formula; case; functional; remark; quadrupole coupling C_Q of ⁷¹Ga [MHz]
amorphous InGaZnO_x (In/Ga/Zn molar ratio 4/2/3); Ga atom (bonded to 4 O at 1.83 to 1.94 Å), defect-free, melt-quenched sample 5; LAK on r2SCAN geometries; "such values missed their lab check; a learned potential made the glass"; 15.8